At the PBEsol level, tetragonal Y4AsS3 (space group I4/mmm) shows an elastic tensor component C33 of 242.4 GPa, an elastic tensor component C44 of 31.63 GPa, a ν_VRH of 0.269, a longitudinal wave velocity of the polycrystalline aggregate of 5.718 km s⁻¹, a polycrystalline transverse sound velocity of 3.216 km s⁻¹ and a θ_D^el of 384.7 K. According to PBEsol, hexagonal TiZr3Hf2N6 (space group P-62m) has an elastic tensor component C33 of 559.6 GPa, an elastic tensor component C44 of 123.7 GPa, a ν_VRH of 0.252, a longitudinal wave velocity of the polycrystalline aggregate of 7.186 km s⁻¹, a polycrystalline transverse sound velocity of 4.139 km s⁻¹ and a θ_D^el of 610.2 K. According to PBEsol, tetragonal PdZr2As3 (space group P-4m2) has an elastic tensor component C33 of 195.6 GPa, an elastic tensor component C44 of 25.65 GPa, a ν_VRH of 0.353, a longitudinal wave velocity of the polycrystalline aggregate of 4.966 km s⁻¹, a polycrystalline transverse sound velocity of 2.366 km s⁻¹ and a θ_D^el of 300.7 K. At the PBEsol level, tetragonal AgLiB2O4 (space group I-4) shows an elastic tensor component C33 of 254.6 GPa, an elastic tensor component C44 of 71.19 GPa, a ν_VRH of 0.319, a longitudinal wave velocity of the polycrystalline aggregate of 7.593 km s⁻¹, a polycrystalline transverse sound velocity of 3.916 km s⁻¹ and a θ_D^el of 640.8 K. According to LDA, NaRbK2OI2 (space group I4mm) has an elastic tensor component C33 of 39.09 GPa, an elastic tensor component C44 of 1.43 GPa, a ν_VRH of 0.361, a longitudinal wave velocity of the polycrystalline aggregate of 2.839 km s⁻¹, a polycrystalline transverse sound velocity of 1.323 km s⁻¹ and a θ_D^el of 141.2 K. According to PBEsol, Zr2RuCo3 (space group R-3m) has an elastic tensor component C33 of 354.2 GPa, an elastic tensor component C44 of 86.48 GPa, a ν_VRH of 0.316, a longitudinal wave velocity of the polycrystalline aggregate of 6.046 km s⁻¹, a polycrystalline transverse sound velocity of 3.133 km s⁻¹ and a θ_D^el of 434.5 K. At the PBEsol level, rhombohedral V2WC2 (space group R-3m) shows an elastic tensor component C33 of 440.2 GPa, an elastic tensor component C44 of 110.7 GPa, a ν_VRH of 0.277, a longitudinal wave velocity of the polycrystalline aggregate of 6.825 km s⁻¹, a polycrystalline transverse sound velocity of 3.789 km s⁻¹ and a θ_D^el of 572.9 K. According to HISS, hexagonal CuNiSr2As2 (space group P-6m2) has an elastic tensor component C33 of 105.9 GPa, an elastic tensor component C44 of 37.33 GPa, a ν_VRH of 0.269, a longitudinal wave velocity of the polycrystalline aggregate of 4.581 km s⁻¹, a polycrystalline transverse sound velocity of 2.576 km s⁻¹ and a θ_D^el of 305.2 K. At the PBEsol level, hexagonal Zr3N2S (space group P6_3/mmc) shows an elastic tensor component C33 of 376.4 GPa, an elastic tensor component C44 of 177.9 GPa, a ν_VRH of 0.244, a longitudinal wave velocity of the polycrystalline aggregate of 7.628 km s⁻¹, a polycrystalline transverse sound velocity of 4.441 km s⁻¹ and a θ_D^el of 616.6 K. According to PBEsol, rhombohedral W2V3 (space group R-3m) has an elastic tensor component C33 of 315.8 GPa, an elastic tensor component C44 of 85.44 GPa, a ν_VRH of 0.373, a longitudinal wave velocity of the polycrystalline aggregate of 5.214 km s⁻¹, a polycrystalline transverse sound velocity of 2.348 km s⁻¹ and a θ_D^el of 327.1 K. At the PBEsol level, tetragonal Co2BaSi2 (space group I4/mmm) shows an elastic tensor component C33 of 80.84 GPa, an elastic tensor component C44 of 62.32 GPa, a ν_VRH of 0.230, a longitudinal wave velocity of the polycrystalline aggregate of 5.036 km s⁻¹, a polycrystalline transverse sound velocity of 2.984 km s⁻¹ and a θ_D^el of 375.9 K. According to PBEsol, tetragonal Al3CuRu2W2 (space group P4mm) has an elastic tensor component C33 of 291.0 GPa, an elastic tensor component C44 of 96.01 GPa, a ν_VRH of 0.319, a longitudinal wave velocity of the polycrystalline aggregate of 5.264 km s⁻¹, a polycrystalline transverse sound velocity of 2.714 km s⁻¹ and a θ_D^el of 372.2 K. According to PBEsol, tetragonal InAgY4 (space group P4/mmm) has an elastic tensor component C33 of 78.35 GPa, an elastic tensor component C44 of 46.87 GPa, a free-carrier plasma energy averaged over all directions of 2.568 eV, a Drude ħω_p (ab-plane component) of 2.978 eV, a c-axis unscreened plasma energy of 1.430 eV and a directionally averaged resistivity–mean free path product of 21.22 10⁻¹⁶ Ω m². At the PBEsol level, tetragonal Al3AgAs2Te2 (space group P-4m2) shows an elastic tensor component C33 of 85.42 GPa, an elastic tensor component C44 of 27.90 GPa, a ν_VRH of 0.323, a longitudinal wave velocity of the polycrystalline aggregate of 4.429 km s⁻¹, a polycrystalline transverse sound velocity of 2.266 km s⁻¹ and a θ_D^el of 254.4 K. According to PBEsol, tetragonal Lu2CaSbN (space group P4/mmm) has an elastic tensor component C33 of 116.9 GPa, an elastic tensor component C44 of 41.70 GPa, a free-carrier plasma energy averaged over all directions of 4.976 eV, a Drude ħω_p (ab-plane component) of 4.770 eV, a c-axis unscreened plasma energy of 5.366 eV and a directionally averaged resistivity–mean free path product of 10.65 10⁻¹⁶ Ω m². At the HSE06 level, hexagonal AuCuBa2 (space group P6_3/mmc) shows an elastic tensor component C33 of 22.29 GPa, an elastic tensor component C44 of 4.37 GPa, a max. Γ phonon freq. (computed cell) of 125.5 cm-1, a BaCu–BaAu mixing energy (P63/mmc endmembers as reference) of -44.35 meV atom⁻¹, a ν_VRH of 0.308 and a longitudinal wave velocity of the polycrystalline aggregate of 2.249 km s⁻¹. At the PBEsol level, tetragonal Al2ZnCuLa (space group I-4m2) shows an elastic tensor component C33 of 125.2 GPa, an elastic tensor component C44 of 1.76 GPa, a free-carrier plasma energy averaged over all directions of 5.200 eV, a Drude ħω_p (ab-plane component) of 5.039 eV, a c-axis unscreened plasma energy of 5.509 eV and a directionally averaged resistivity–mean free path product of 12.87 10⁻¹⁶ Ω m². At the r2SCAN+D3(BJ) level, trigonal SnPtTe3S (space group P3m1) shows an elastic tensor component C33 of 28.38 GPa, an elastic tensor component C44 of 9.05 GPa and a ν_VRH of 0.334. At the PBEsol level, rhombohedral ZnRhSr2 (space group R3m) shows an elastic tensor component C33 of 26.75 GPa, an elastic tensor component C44 of 5.13 GPa, a free-carrier plasma energy averaged over all directions of 3.842 eV, a Drude ħω_p (ab-plane component) of 3.912 eV, a c-axis unscreened plasma energy of 3.700 eV and a directionally averaged resistivity–mean free path product of 16.51 10⁻¹⁶ Ω m². According to PBEsol, rhombohedral Al3RhMg2 (space group R-3m) has an elastic tensor component C33 of 223.5 GPa, an elastic tensor component C44 of 69.67 GPa, a ν_VRH of 0.234, a longitudinal wave velocity of the polycrystalline aggregate of 6.854 km s⁻¹, a polycrystalline transverse sound velocity of 4.041 km s⁻¹ and a θ_D^el of 522.6 K. According to PBEsol, rhombohedral Cu3PtCa2 (space group R-3m) has an elastic tensor component C33 of 164.8 GPa, an elastic tensor component C44 of 43.63 GPa, a free-carrier plasma energy averaged over all directions of 3.843 eV, a Drude ħω_p (ab-plane component) of 3.928 eV, a c-axis unscreened plasma energy of 3.668 eV and a directionally averaged resistivity–mean free path product of 16.56 10⁻¹⁶ Ω m². According to PBEsol, NbTiGe (space group I4/mmm) has an elastic tensor component C33 of 322.2 GPa, an elastic tensor component C44 of 77.46 GPa, a free-carrier plasma energy averaged over all directions of 3.882 eV, a Drude ħω_p (ab-plane component) of 4.382 eV, a c-axis unscreened plasma energy of 2.610 eV and a directionally averaged resistivity–mean free path product of 13.77 10⁻¹⁶ Ω m². According to r²SCAN, SnPb2Si (space group R3m) has an elastic tensor component C33 of 73.20 GPa, an elastic tensor component C44 of 18.33 GPa, a max. Γ phonon freq. (computed cell) of 281.7 cm-1, a ν_VRH of 0.284, a longitudinal wave velocity of the polycrystalline aggregate of 3.119 km s⁻¹ and a polycrystalline transverse sound velocity of 1.713 km s⁻¹. According to LDA, CsKRbLaI6 (space group R3) has an elastic tensor component C33 of 11.45 GPa, an elastic tensor component C44 of 3.55 GPa, a max. Γ phonon freq. (computed cell) of 144.4 cm-1, a ν_VRH of 0.371, a longitudinal wave velocity of the polycrystalline aggregate of 1.755 km s⁻¹ and a polycrystalline transverse sound velocity of 0.796 km s⁻¹.